Calculated properties

Sc7Sn3N2 (I4/mmm, #139) by r²SCAN => dip position in the reflection spectrum 430 nm, R_min at the reflectivity dip 37 %
Li8HgGa2 (R-3m) by r²SCAN => dip position in the reflection spectrum 430 nm, R_min at the reflectivity dip 17 %
Sc3Zn (Immm, #71) by r²SCAN => dip position in the reflection spectrum 410 nm, R_min at the reflectivity dip 46 %
MnPdAs (P-62m, #189) by r²SCAN => dip position in the reflection spectrum 480 nm, R_min at the reflectivity dip 41 %
Ti6Sn2S (P-62m, #189) by r²SCAN => dip position in the reflection spectrum 520 nm, R_min at the reflectivity dip 48 %
WAl2 (Cmcm) by r²SCAN => dip position in the reflection spectrum 600 nm, R_min at the reflectivity dip 44 %
Cs2Mo3As3 (P-6m2) by r²SCAN+rVV10 => dip position in the reflection spectrum 530 nm, R_min at the reflectivity dip 39 %
Pd6CuAl5 (Immm, #71) by r²SCAN => dip position in the reflection spectrum 410 nm, R_min at the reflectivity dip 23 %
CoPd3Al6 (P3m1, #156) by r²SCAN => dip position in the reflection spectrum 390 nm, R_min at the reflectivity dip 37 %
CaMgP (I4/mmm, #139) by r²SCAN => dip position in the reflection spectrum 410 nm, R_min at the reflectivity dip 35 %
ScPd2Ga (P6_3/mmc, #194) by r²SCAN => dip position in the reflection spectrum 560 nm, R_min at the reflectivity dip 34 %
Zr4Ru3Cu (Pmmm, #47) by r²SCAN => dip position in the reflection spectrum 450 nm, R_min at the reflectivity dip 46 %
Ca3ZrNb2N6 (C2/m) by r²SCAN => dip position in the reflection spectrum 720 nm, R_min at the reflectivity dip 8 %
La3Ag4Si4 (Immm) by r²SCAN => dip position in the reflection spectrum 740 nm, R_min at the reflectivity dip 42 %
Fe2Co3Si (Cmmm, #65) by r²SCAN => dip position in the reflection spectrum 570 nm, R_min at the reflectivity dip 49 %
La2MgRh3P4 (P-4m2, #115) by r²SCAN => dip position in the reflection spectrum 520 nm, R_min at the reflectivity dip 35 %